Simulation summary

| Crystal | System | Functional | Remark | Stable charge with the Fermi level at the VBM of amorphous HfO2 [e] | Stable charge with the Fermi level at the CBM of amorphous HfO2 [e] |
|---|---|---|---|---|---|
| O vacancy in the vicinity of the a-SiO<sub>2</sub>/a-HfO<sub>2</sub> interface | 0.8 Å into the a-SiO<sub>2</sub> from interface 1 | HISS | one site in one model; shallow levels aren't counted; a nearby site is lower; a lower state of another sort isn't counted; includes a wider rearrangement of the stack | 2 | -2 |